SCAN predicts that trigonal CsKTeSe (#156) (uniaxial strain ∥ [11-20]: +2.4%, transverse dimensions constant) has an electron band mass of 0.37 m_e.
r²SCAN gives cubic Pb2AlTaO6 (#225) an electron band mass of 0.28 m_e.
vdW-DF2 predicts that monoclinic barium indate (#12) has an electron band mass of 0.31 m_e.
r2SCAN+rVV10 gives triclinic SnC2N2Se2 (#2) (at 1 GPa) an electron band mass of 1.23 m_e.
GLLB-SC predicts that BeCd6Se7 (R3) has an electron band mass of 0.12 m_e.
DFT-LDA predicts that tetragonal LiCdBN2 (#119) (in the LiMgBN2 lattice) has an electron band mass of 0.48 m_e.
GGA-PBEsol gives Pb5ZnSe3Te3 (P3m1) (remark: doubtful: the gap is so narrow that the bands may be inverted) an electron band mass of 0.16 m_e.
r²SCAN predicts that BaCdH4F8 (F222) has an electron band mass of 0.62 m_e.
HSE gives rhombohedral RbK4LiAs2 (#166) an electron band mass of 0.17 m_e.
r2SCAN+rVV10 predicts that monoclinic Ge2H12B2N2 (#14) has an electron band mass of 0.71 m_e.
TASK gives wurtzite zinc(II) oxide (+2.25% [11-20]/[1-100] shear strain) an electron band mass of 0.25 m_e. As measured, unstrained ZnO (hexagonal, P63mc) has an electron mass of 0.27 m_e (300 K).
SOGGA gives monoclinic RbZn2Br5 (#5) an electron band mass of 0.34 m_e.
r2SCAN+D3(BJ) gives C4H4N8O2 (P21/c) (+1.2% uniaxial strain along [001]) an electron band mass of 5.33 m_e.
r²SCAN gives tetragonal Ag2MgSiTe4 (#82) an electron band mass of 0.15 m_e.
SCC-DFTB+LJ (tight binding) gives monoclinic C7H8S (#4) (remark: doubtful) an electron band mass of 8.96 m_e.
GGA-PBEsol gives AlO (Imm2) (-3% biaxial strain in the (010) plane, other dimensions held) (remark: doubtful) an electron band mass of 0.65 m_e.
r²SCAN predicts that Ag2GeS2Te (Cmc21) has an electron band mass of 0.13 m_e.
SCAN+rVV10 gives monoclinic YAgSe2 (#12) (+3% (100) biaxial strain) an electron band mass of 0.24 m_e.
MS0 gives hexagonal arsenic pentachloride (#194) (in the SbCl5 lattice) an electron band mass of 0.77 m_e.
r2SCAN+D3(BJ)+SOC predicts that hexagonal CsZnP (#187) (remark: doubtful) has an electron band mass of 0.37 m_e.
GGA-PBEsol predicts that InGaS3 (P61) has an electron band mass of 0.21 m_e.
WC predicts that theta-Al2O3 (C2/m) (+2.25% shear strain between [100] and [010]) (remark: doubtful: the differences between the cells may be largely numerical noise or rounding) has an electron band mass of 0.38 m_e.
r2SCAN+D3(BJ) predicts that tetragonal Al2GeSe (#122) has an electron band mass of 0.33 m_e.
SCAN+rVV10 gives cubic RbVN2 (#227) an electron band mass of 0.25 m_e.
GGA-PBEsol gives trigonal lead metavanadate (#162) (remark: doubtful: the gap is so narrow that the bands may be inverted) an electron band mass of 1.93 m_e.
r²SCAN gives rhombohedral Rh4Sb4SeS3 (#146) an electron band mass of 2.13 m_e.
PBEsol+D3 predicts that orthorhombic carbon diselenide (#64) (remark: doubtful) has an electron band mass of 1.68 m_e.
r2SCAN+SOC gives RaMgAsH (P3m1) an electron band mass of 0.33 m_e.
TASK gives CsPH (C2/m) an electron band mass of 0.73 m_e.
HSE06+D3 gives carbon dioxide phase III (at 2 GPa) an electron band mass of 0.71 m_e.
GGA-PBEsol predicts that monoclinic Sr2Bi2O2Se3 (#12) (+3% (001) biaxial strain) (remark: doubtful) has an electron band mass of 0.29 m_e.
r2SCAN+D3(BJ) predicts that CdI2-type silicon disulfide (at 4 GPa) has an electron band mass of 0.35 m_e.